{"compound": "MgRh2IrO6", "space_group": "R3", "method": "DFT-r2SCAN", "net spin moment [μ_B/atom]": 0.00}
{"compound": "KAgHfS3", "space_group": "P21/m", "method": "DFT-HSE06", "calculated min. direct gap [eV]": 1.87, "calculated band gap in the presence of spin-orbit coupling [eV]": 1.82, "calculated direct band gap with SOC [eV]": 1.87}
{"compound": "Ti2NiPdGe2", "space_group": "Pm", "method": "r²SCAN shifted to the HSE06 gap", "calculated excess of the optical onset over the energy gap [eV]": 0.80, "lowest photon energy with direct absorption coefficient α_dir ≥ 10 μm⁻¹ [eV]": 1.65, "direct contribution to the absorption coefficient at 589 nm [per μm]": 54, "ideal PCE at 0.5 μm absorber thickness (direct transitions only) [%]": 9.8}
{"compound": "Na2CeHfSe4", "space_group": "P2/m", "method": "r²SCAN+rVV10", "N(E_F) including spin-orbit coupling [per eV per atom]": 0.43}
{"compound": "CsAuAmSe3", "space_group": "Cmcm", "method": "r²SCAN+rVV10", "DOS at E_F [per eV per atom]": 0.39}
{"compound": "CoIr", "space_group": "I41/amd", "method": "DFT-r2SCAN", "optical absorption per unit volume of a small spherical particle in water between 400 and 700 nm [μm²/μm³]": 7.5, "optical absorption per unit volume of a small spherical particle in water between 700 and 1350 nm [μm²/μm³]": 3.2}
{"compound": "YIn3Br6", "space_group": "P21/c", "method": "r²SCAN+rVV10", "hole effective mass at 2° from the a axis [m0]": 1.5, "hole effective mass along [010] [m0]": 1.7, "hole effective mass at 2° from the normal to the ab plane [m0]": 3.3}
{"compound": "BaAu2GeS4", "space_group": "C2221", "method": "DFT-r2SCAN", "average partial charge on barium by Bader partitioning [e]": 1.57, "average partial charge on gold by Bader partitioning [e]": 0.09, "average partial charge on germanium by Bader partitioning [e]": 1.38, "average partial charge on sulfur by Bader partitioning [e]": -0.78}
{"compound": "Zn2PdCl6", "space_group": "C2/c", "method": "r²SCAN+rVV10", "nearest-neighbour Zn–Cl distance [Å]": 2.25, "nearest-neighbour Pd–Cl distance [Å]": 2.30}
{"compound": "BaYCo4O7", "space_group": "Cc", "method": "r²SCAN+U shifted to the HSE06 gap", "refractive index n (λ → ∞)": 2.06, "clamped-ion dielectric permittivity ε(∞)": 4.24, "refractive index n (λ = 589 nm)": 2.17, "long-wavelength refractive-index anisotropy": 0.042, "optical birefringence at 589 nm": 0.171, "lowest photon energy with direct absorption coefficient α_dir ≥ 1 μm⁻¹ [eV]": 1.92}
{"compound": "MgRh5Zn6", "space_group": "Immm", "method": "DFT-r2SCAN", "DOS at E_F [per eV per atom]": 0.28}
{"compound": "HgInGaSe4", "space_group": "I-4", "method": "r²SCAN+rVV10", "magnitude of the Ga quadrupole coupling constant [MHz]": 5.66, "highest zero-field quadrupole resonance frequency of the Ga nuclei [MHz]": 2.83, "zz component of the Se electric-field-gradient tensor in its principal axis system [×10²¹ V/m²]": -14.6, "electric field gradient asymmetry η at the selenium nucleus": 0.50}
{"compound": "Hf4Bi2AsP", "space_group": "P-3m1", "method": "DFT-r2SCAN", "mean interband ε″ (800–2500 nm)": 35}
{"compound": "W3Mo9Ge4", "space_group": "Pm", "method": "DFT-r2SCAN", "average partial charge on tungsten by Bader partitioning [e]": 0.12, "average partial charge on molybdenum by Bader partitioning [e]": 0.22, "average partial charge on germanium by Bader partitioning [e]": -0.59}
{"compound": "PbTi3O7", "space_group": "P21/m", "method": "DFT-r2SCAN", "average partial charge on lead by Bader partitioning [e]": 1.46, "average partial charge on titanium by Bader partitioning [e]": 2.34, "average partial charge on oxygen by Bader partitioning [e]": -1.21}
{"compound": "LuRu4B4", "space_group": "I41/acd", "method": "DFT-r2SCAN", "R at λ = 450 nm [%]": 53, "R at λ = 550 nm [%]": 56, "R at λ = 633 nm [%]": 56, "R at λ = 650 nm [%]": 56}
{"compound": "CaCu3O4", "space_group": "Cmmm", "method": "r²SCAN+U", "average partial charge on calcium by Bader partitioning [e]": 1.60, "average partial charge on copper by Bader partitioning [e]": 1.10, "average partial charge on oxygen by Bader partitioning [e]": -1.22}
{"compound": "TiRhAl5", "space_group": "P4/mmm", "method": "DFT-r2SCAN", "modulus of rigidity (G) [GPa]": 73.1, "Young's modulus [GPa]": 183, "negative ratio of transverse to axial strain": 0.25, "density ρ [g/cm^3]": 4.24, "B [GPa]": 124, "A_U": 0.13}
{"compound": "Na2CeYO4", "space_group": "P2/m", "method": "r²SCAN+U", "O 2p PDOS per atom integrated over occupied states": 5.0, "occupied O 2p band center relative to the valence band maximum [eV]": -4.26}
{"compound": "Sc2AuAl3", "space_group": "Pmm2", "method": "DFT-r2SCAN", "calculated band gap in the presence of spin-orbit coupling [eV]": 0.00}
{"compound": "SrLaY2Fe", "space_group": "P4/mmm", "method": "DFT-r2SCAN", "zz component of the Sr electric-field-gradient tensor in its principal axis system [×10²¹ V/m²]": -0.26, "electric field gradient asymmetry η at the strontium nucleus": 0.00, "magnitude of the Sr quadrupole coupling constant [MHz]": 1.93, "highest zero-field quadrupole resonance frequency of the Sr nuclei [MHz]": 0.321, "zz component of the La electric-field-gradient tensor in its principal axis system [×10²¹ V/m²]": 0.94, "electric field gradient asymmetry η at the lanthanum nucleus": 0.00}
{"compound": "NiPt6Au", "space_group": "P4/mmm", "method": "DFT-r2SCAN", "unscreened plasma frequency [eV]": 4.75, "rms Fermi velocity ⟨v_F²⟩^(1/2) [×10⁵ m/s]": 3.67, "figure of merit ρ_0λ [×10⁻¹⁶ Ω m²]": 8.87, "ω_p,min [eV]": 4.00, "maximum plasma frequency [eV]": 5.08, "electrical resistivity times electron mean free path (ρ·λ) for transport along the best axis [×10⁻¹⁶ Ω m²]": 8.07}
{"compound": "AuZrF6", "space_group": "P-1", "method": "r²SCAN+rVV10", "Au 5d PDOS per atom integrated over occupied states": 9.1, "occupied Au 5d band center relative to the valence band maximum [eV]": -1.94, "Zr 4d PDOS per atom integrated over occupied states": 1.5, "occupied Zr 4d band center relative to the valence band maximum [eV]": -4.43, "F 2p PDOS per atom integrated over occupied states": 5.6, "occupied F 2p band center relative to the valence band maximum [eV]": -3.62}
{"compound": "AgGa(IO3)4", "space_group": "P-1", "method": "r²SCAN+rVV10", "ΔE_hull [meV per atom]": 0.0, "energy of cohesion [eV per atom]": 3.17, "density ρ [g/cm^3]": 5.73, "E_form (SOC) [eV per atom]": -0.588}